According to r2SCAN+rVV10 with HSE06 band edges, Fm-3m Al(110) on F-43m GaP(110) (remark: this method failed a lab check: a barrier's change between two metals on one substrate) has a Schottky barrier Φ_n of 1.44 eV and a Schottky barrier Φ_p of 0.777 eV. In experiments on Al on GaP, the Schottky barrier for electrons is 1.05 eV (300 K, n-type, chemically etched surface, photoresponse) and the Schottky barrier for holes is 1.17 eV (interface Fermi level relative to valence-band maximum).
According to r2SCAN+rVV10 with HSE06 band edges, the Cr(110)–SrO-ended SrTiO₃(001) interface has a Schottky barrier Φ_n of 0.321 eV.